freestanding (011)-oriented HfO2 thin film 8 cation layers thick, cut from the ferroelectric orthorhombic Pca2_1 phase, c as the polar axis, biaxial strain of +1.5%, no adsorbates by r2SCAN+rVV10 (remark: not checked against measurements; includes the effect of the field from its faces' net charge; it may have no barrier to the lower form; only metastable) -> slab excess energy over the equally strained bulk, divided by the combined area of both faces 2.086 J m⁻², energy relative to the unstrained bulk monoclinic (P21/c) phase 685.8 meV per cation, energy relative to the most stable structure found for this film 83 meV per cation
a free-standing (001) film of 6 cation layers cut from polar orthorhombic (Pca21) ZrO2, polar axis c, at +3% biaxial strain, bare, faces named by its polarization as cut by r2SCAN+rVV10 (remark: not checked against measurements; the film left that phase as it relaxed, and what it became depends on the search) -> slab excess energy over the equally strained bulk, divided by the combined area of both faces 1.571 J m⁻², energy relative to the unstrained bulk monoclinic (P21/c) phase 574.4 meV per cation, E_vac at the face with positive polarisation charge referenced to E_vac at the face with negative polarisation charge -0.01 eV
a free-standing (001) film of 8 cation layers cut from tetragonal (P42/nmc) Hf0.5Zr0.5O2, indexed on a 3.6 × 3.6 × 5.2 Å cell, Hf and Zr in alternate planes, in-plane lattice relaxed, with areas as cut, bare by LDA on r2SCAN+rVV10 geometries (remark: not checked against measurements; the film left that phase as it relaxed, and what it became depends on the search) -> surface excess energy per unit area relative to the parent crystal, averaged over both sides 1.196 J m⁻², E_rel (reference: bulk monoclinic P21/c) 323.7 meV per cation, absolute vacuum-level difference between the two surfaces 0.01 eV